Compound; System; Method; Remark; Out-of-plane polarization in the film's middle as a share of the bulk's [%]
MFM capacitor at V = 0 (film: Pca21 Hf0.5Zr0.5O2 (001), both electrodes: W (110)); abrupt single-domain model, ordered alloy of 8 cation layers, bcc W coherently strained to the film, cubic fluorite as the polarization reference, full Al substitution of the terminal cations and 1/2 O vacancies per terminal cation at the top interface, polarized upward; r²SCAN+rVV10; not checked against measurements; 101